Calculated properties

| Formula | Space group | System | Theory | Remark | Result |
|---|---|---|---|---|---|
| lone O2 molecule on free-standing 2D h-BN with a tetravacancy of one N and its three neighbours, the pore rim of 6 atoms each carrying one H | - | in its physisorption well | rev-vdW-DF2 on r2SCAN+rVV10 geometries | - | net spin moment 2 μB |
| GaP (F-43m) with Ge on 6.25% of the Ga sites (1.5×10²¹ cm⁻³) | - | periodic array of neutral dopants, at the undoped r2SCAN lattice, no spin-orbit coupling | LAK on r2SCAN geometries | not checked against measurements; its carriers are neither clearly free nor bound; the conduction band edge is ill-defined | shift on doping of the lowest level into which the conduction band edge splits (majority spin) -0.257 eV; spectral weight of the lowest level into which the conduction band edge splits (majority spin) 60 %; shift on doping of the second-lowest level into which the conduction band edge splits (majority spin) 0.081 eV; spectral weight of the second-lowest level into which the conduction band edge splits (majority spin) 38 % |
| nitrogen at the coincidence-lattice interface of copper (111) with the oxygen-terminated (0001) face of α-quartz SiO2 | - | one solute atom per 0.66 nm², matched at 4:1 surface cells, rotated by 0°, SiO2 strained by 2.8% and 2.8% | r2SCAN | this method missed its lab check; an idealized interface, with no sites tried inside the SiO2; the fracture surfaces are metastable; the conductor would break within itself first; the bare oxygen-rich face may have a lower form | Rice-Wang change in the work of separation per solute atom (negative if embrittling) (solute on the Cu fracture surface) -0.88 eV; change in the work of separation per area (solute on the Cu fracture surface) -0.21 J/m² |
| gas-phase protolysis Ru(CH3)Cp(CO)2 + HCOOH → Ru(HCOO)Cp(CO)2 + CH4 | - | - | PW6B95-D3(BJ) on a saddle from the learned potential OrbMol-v2 | not checked against measurements; DFT didn't confirm this saddle | transition-state electronic energy relative to the separated reactants (singlet path, step 2 of 2) 94.0 kJ/mol |
| In2O3 with an amorphous structure | - | In atom (bonded to 5 O; 3.97 Å from the defect) at an O vacancy (charge 0; the missing O was bonded to 4 In; nearest metals In at 1.8 Å, In at 1.9 Å, In at 2.2 Å, In at 2.9 Å and In at 3.5 Å) | r2SCAN | such values missed their lab check, which had only other elements; a learned potential made the glass; it may ionize in a larger cell; the sign means little, as η is near 1 | quadrupole coupling C_Q of ¹¹⁵In 113 MHz; field-gradient asymmetry η 0.98 |
| Al at the Σ3 (112)[1-10] symmetric tilt grain boundary (coherent twin) in bcc W | - | substituting for W, 8.13 solute atoms per nm² | LAK + Landauer transport | the same calculation in r2SCAN missed its lab check on pure metals' clean boundaries; may not be converged | specific resistance added to the clean boundary's 1.09 fΩ m²; specific resistance 2.19 fΩ m²; mean electron reflection probability 61.6 %; Landauer conductance per area 0.2810 ×10¹⁵ S/m² |
| β-Si3N4(0001) with NH2 and NH coverages of 6.0 and 6.0 nm⁻² | - | band of the antisymmetric N-C stretch of CH3 bonded to N (one mode per cell) at the reacting site after the step N-H* + Mo(NtBu)2(NMe2)2 → N-Mo(NtBu)2(NMe2)* + HNMe2, 1.5 nm² cell | rev-vdW-DF2 | such values missed their lab check in r2SCAN+rVV10; the product may have lower forms | harmonic wavenumber 1155 cm-1 |
| reaction Ni(CH2CHCH2)(Cp)* → Ni(CH2CCH2)(Cp)* + H* on Ni-terminated δ-Ni2Si(100) (axes b < a < c) precovered with 22.9 Ni per nm² | - | 1.05 nm² cell | harmonic transition-state theory on r2SCAN+rVV10//rev-vdW-DF2 | the same calculation in rev-vdW-DF2 missed its lab check on clean surfaces' barriers; may include the slab's own magnetism; an adsorbate's ring lies on the surface, and has nearly left its metal; an adsorbed state may be short-lived; the program warned about an electronic state; may be too fast, as any rise to the separated fragments isn't counted | log10 of the forward rate constant in s⁻¹ (200 °C) 3.1; log10 of the forward rate constant in s⁻¹ (300 °C) 4.9; log10 of the forward rate constant in s⁻¹ (400 °C) 6.1 |
| Ru(0001), with a quarter layer of O in hcp hollows (2×2) | - | recoil ejection of Ru from the surface, kick along the outward normal to the Ru atom, which has 10 Ru-Ru and 1 Ru-O bonds to the surface and lies 1.14 Å below the highest atom, 1.01 nm² cell at 0 K | r2SCAN molecular dynamics | this method missed its lab check on differences between elements' cohesive energies; it probably has to squeeze past another atom | threshold recoil energy 9.21 eV; ratio of the threshold recoil energy to the frozen-atom removal energy 1.07 |
| surface step Al(N(CH3)2)2* + CuCl* → Al(N(CH3)2)2Cl* + Cu* at θ-CuAl2 (101), Al/Cu termination | - | - | optB88-vdW//rev-vdW-DF2 | this method puts whole depositions too far uphill | reaction energy (each species adsorbed separately) -0.77 eV |
| ruthenium dioxide | P42/mnm | interstitial Cl (Cl_i) diffusion, at rest Cl takes a site of O and pushes that atom out, at the highest saddle for diffusion in three dimensions, Cl next to 6 O and 3 Ru, host O displaced off the lattice sites | r2SCAN | run without spin, though r2SCAN would give the crystal moments | vibrational energy ħω of Cl in the fixed host (lowest of three modes) 29 meV; vibrational energy ħω of Cl in the fixed host (middle of three modes) 44 meV; vibrational energy ħω of Cl in the fixed host (highest of three modes) 46 meV |
| corundum (alumina) | - | C_Al-Cl_O complex, charge +1, spin 1/2, about C1 symmetry, nucleus: Al with 6 O at 1.85 to 2.17 Å, 2.8 Å from the atom with the most spin | r2SCAN on HSE06 geometries | - | quadrupole coupling eQVzz/h of ²⁷Al 6.55 MHz; net spin on the atom (in its Voronoi cell) 0.003 electrons |
| CoSi | P213 | Cl trapped at a vacancy of Si, Cl next to 7 Co and 3 Si | r2SCAN | - | vibrational energy ħω of Cl in the fixed host (lowest of three modes) 30 meV; vibrational energy ħω of Cl in the fixed host (middle of three modes) 30 meV; vibrational energy ħω of Cl in the fixed host (highest of three modes) 36 meV |
| Ga-Zn-O in the amorphous phase (Ga:Zn at. ratio 1:2) | - | O atom (bonded to 1 Ga and 2 Zn; 3.38 Å from the defect) at interstitial H (charge -1; as H on metal; nearest metals Zn at 1.7 Å, Zn at 1.7 Å, Zn at 2.6 Å, Ga at 2.7 Å and Zn at 2.7 Å) | r2SCAN | such values missed their lab check; a learned potential made the glass; usually not the lowest form at this charge | quadrupole coupling C_Q of ¹⁷O 4.93 MHz; field-gradient asymmetry η 0.51 |
| AlClF2* → AlClF* + F* over the clean Al-terminated D023-ZrAl3(110) surface | - | - | rev-vdW-DF2 | - | Al-F distance in the transition state (breaking bond) 3.15 Å; magnitude of the transition state's imaginary frequency (rigid slab) 76 cm-1; net Bader charge on the adsorbate in the transition state -1.58 e; zero-point correction to the forward barrier -0.02 eV |
| zincblende Si0.5Ge0.5 | - | C_Si-H_i complex, an ordered alloy, net spin 1 μB at charge 0 and 0 μB at charge -1, in a metastable form at charge -1 | HISS | the same atoms are lower as another defect; this method missed its lab check | transition level above valence band (0/-1) 1.15 eV; transition level below conduction band (0/-1) 0.20 eV |
| amorphous In-Zn oxide (In:Zn = 2:1) | - | O atom (bonded to 2 In and 2 Zn; 2.75 Å from the defect) at an O vacancy holding one H (charge -1; as H on metal; the missing O was bonded to 2 In and 2 Zn; nearest metals Zn at 2.1 Å, Zn at 2.2 Å, In at 2.5 Å, In at 2.5 Å and In at 3.2 Å) | HSE06 on r2SCAN geometries | such values missed their lab check; a learned potential made the glass; the structure isn't a minimum in HSE06; it may ionize in a larger cell; metals trap two of the electrons, and in HSE06 such forms are almost never as stable as charge +1; includes a lasting rearrangement of the glass | quadrupole coupling C_Q of ¹⁷O 2.38 MHz |
| CF2 adsorbed on bare Ni(100) | - | coverage 1.04 per nm², reacted: split into CF (on Ni) and F (on Ni), 1 C-F bond opened | r2SCAN+rVV10 | this method missed its lab check; other products may be lower | reactive adsorption energy from the gas (negative if exothermic) -4.63 eV |
| clean (001) facet of m-WO3 | - | ligand transfer O* + Hacac → O-H* + acac*, which hands acac to a top W atom (originally bonded to 5 O), 1.08 nm² cell | r2SCAN+rVV10 | not checked against measurements | adsorption energy before reaction (negative if bound) -1.41 eV |
| diamond cubic silicon | - | Au_Si-S_Si complex, net spin 2 μB at charge +1 and 1 μB at charge 0 | r2SCAN | the spin is unsure; this method missed its lab check | transition level above valence band (+1/0) 0.34 eV; transition level below conduction band (+1/0) 0.44 eV |
| Ga and Y co-doped wurtzite AlN (12.5% and 12.5% of cation sites, respectively) | - | stress-free, one quasi-random Al36Ga6Y6N48 cell, uniform polarization reversal through the layered hexagonal structure | LDA | the same calculation in r2SCAN+rVV10 missed its lab check; real films switch at far lower fields | intrinsic coercive field from the path's steepest slope (forward) 25.4 MV/cm; intrinsic coercive field from the path's steepest slope (backward) 25.8 MV/cm |
| zirconium disilicide | Cmcm | Ca_Zr, rich limits set by the pure elements or spontaneous vacancies, ignoring other compounds | RPBE on r2SCAN geometries | not checked against measurements | solution energy (Zr-rich, Ca from bulk Ca) 1.59 eV; solution energy (Si-rich, Ca from bulk Ca) -0.07 eV |
| tetragonal rutile tin dioxide | - | Zn_Sn-H_i complex, charge 0, spin 1/2, about C1 symmetry, nucleus: Sn with 6 O at 1.99 to 2.16 Å, 2.16 Å from the atom with the most spin | HSE06 | - | net spin on the atom (in its Voronoi cell) -0.006 electrons; net s spin on the atom (in its PAW sphere) -0.003 electrons; net p spin on the atom (in its PAW sphere) -0.007 electrons; net d spin on the atom (in its PAW sphere) -0.002 electrons; net f spin on the atom (in its PAW sphere) 0.001 electrons |
| metal-ferroelectric-metal stack of (001)-oriented P4mm BaTiO3 and Pt(001) electrodes at zero bias | - | 17 cation planes thick, ending in BaO, fcc Pt strained to fit the film, abrupt single-domain model, with Ca in place of all the outermost cations at its top interface, polarized away from the top interface, reached by spontaneous reversal from the opposite polarity | PBEsol on r2SCAN+rVV10 geometries | not checked against measurements | shift of the top interface's electron barrier from the stoichiometric interface's (with the stoichiometric capacitor polarized the opposite way) -0.10 eV |